Computed values

At the r²SCAN level, a neutral Li-on-Ru antisite in LiSc2RuO6 (P21/c) (40-atom cell) (remark: not the ground state) shows an average nearest-neighbor outward relaxation at the defect site of 0.117 Å and a max. displacement of host atoms of 0.325 Å.

According to LDA, Cd substituting for Si in B20 NiSi (P213) (1 in 16) (remark: doubtful: it includes the strain energy of another functional's geometry) has an energy of substitution of 0.38 eV.

According to GGA-PBEsol, monoclinic ordered Si0.5Ge0.5 (No. 4) has a mean atomic volume of 19.0 A^3/atom.

According to r²SCAN, InI2 (Pnna) has an enthalpy of formation of -0.78 eV/atom.

At the PBEsol+D3(BJ) level, a neutral B monovacancy in wurtzite BP (No. 186) (cell size N_atoms = 36) (remark: doubtful: the moment doesn't fit the electron count, so bands are partly filled on this k-mesh) shows a total magnetization of the cell of 0.636 Bohr magnetons and a largest single-site spin moment (m_max) of 0.205 Bohr magnetons.

According to PBEsol+D3(BJ), rhombohedral SrCaNI (No. 166) has a direction-averaged hole mass mh (harmonic mean) of 3.631 m0.

At the GGA-PBEsol level, the (001) surface of Ni8ZnSi2 (Immm) (5.3 Å film) shows a theoretical bandgap of 0.00 eV.

According to GGA-PBEsol, tetragonal Hf3Fe2In (No. 123) has a lowest optical-branch frequency at the BZ center (negative for an imaginary mode) of 53.69 cm⁻¹.

According to rVV10, Mg on the Ta site (site 1 of 2) in 6R-TaS2 (site fraction 1/8) has a mean density of states in a window of roughly ±0.4 eV centred on EF of 0.436 states/eV per atom.

At the r²SCAN level, cubic Sc4C3 (No. 220) shows a direction-averaged hole mass mh (harmonic mean) of 0.173 m0, a Voigt–Reuss–Hill shear modulus of 70.14 GPa, a VRH-averaged elastic modulus E of 175.8 GPa, an elastic constant C11 of 222.8 GPa, an elastic constant C12 of 66.46 GPa and an elastic constant C44 of 65.26 GPa.

According to r²SCAN, the (100) surface plane of orthorhombic MoPt2 (No. 71) (slab thickness = 9.6 Å) has a surface energy γ of 2.43 J/m².

At the GGA-PBEsol level, the (10-10) surface plane of rhombohedral TiMoC2 (No. 166) (slab thickness = 5.3 Å) shows a mean density of states in a window of roughly ±0.2 eV centred on EF of 0.547 states/eV per atom.